r2SCAN+rVV10 predicts that a free-standing (11-20) film of 10 cation layers cut from wurtzite (P63mc) AlN (with 3 HF taken up on each face per 27 Å² cell) (remark: not checked against measurements; sensitive to the arrangement of H; the k-mesh can miss a band edge) has an ionisation potential averaged over the two faces of 7.20 eV, an average electron affinity (EA) of the top and bottom surfaces of 2.04 eV and a computed E_gap (counting any surface states) of 5.15 eV.
PBEsol on rescaled r2SCAN geometries gives an unsupported Ø 1.32 nm nanowire with [110] axial orientation, made of Ag (silver) (Fm-3m) (23 atoms per repeat, 300 K, current along the wire) (remark: not checked against measurements) a ballistic conductance at -0.2 eV relative to the Fermi level of 16.8 G₀, a ballistic conductance at -0.1 eV relative to the Fermi level of 16.1 G₀, a ballistic conductance at +0.1 eV relative to the Fermi level of 16.1 G₀ and a ballistic conductance at +0.2 eV relative to the Fermi level of 15.9 G₀.
PBE0-D3(BJ)//ωB97X-D3(BJ) predicts that the gas-phase abstraction Ru(CH3)Cp(CO)2 + OH → Ru(CH2)Cp(CO)2 + H2O (remark: the same calculation in ωB97M-V missed its lab check on transition metals' reaction enthalpies) has an enthalpy change from reactants to products at 298 K of -75.5 kJ mol⁻¹.
rev-vdW-DF2 predicts that the step in which adsorbed RuO(OH) and adsorbed H react to give adsorbed RuO and adsorbed H2O on Ru(10-15) (remark: this method missed its lab check) has an activation energy relative to the separately adsorbed reactants of 1.49 eV.
LAK on r2SCAN geometries gives an O atom (bonded to 4 In; 2.60 Å from the defect) at interstitial H (charge +1; as a hydroxyl; nearest metals In at 2.5 Å, In at 2.6 Å, In at 2.9 Å, In at 3.1 Å and In at 3.3 Å) in amorphous In2O3 (remark: such values missed their lab check; a learned potential made the glass; the structure isn't a minimum in HSE06) a NQCC C_Q for ¹⁷O of -2.33 MHz.
rev-vdW-DF2//r2SCAN+rVV10 predicts that aniline adsorbed on β-Si3N4(0001) with 6.0 OH and 6.0 NH per nm² (coverage 0.67 per nm², intact) (remark: not checked against measurements; the surface is metastable, as it has a lower form) has an adsorption energy (negative if bound) of -0.69 eV.
r2SCAN+rVV10 gives Si/h-BN (one atom on a pristine free-standing monolayer) (remark: barely checked against measurements) a BE at the most stable site (vs. gas-phase atom, positive if bound) of 0.75 eV.
rev-vdW-DF2 predicts that SiCl4 adsorbed on Si-terminated HfSi(210) (axes b < c < a) (remark: this method missed its lab check on binding energies) has a harmonic Gibbs free energy of adsorption at 10 Pa and 200 °C of 0.55 eV, a harmonic Gibbs free energy of adsorption at 10 Pa and 300 °C of 0.78 eV and a harmonic Gibbs free energy of adsorption at 10 Pa and 400 °C of 1.01 eV.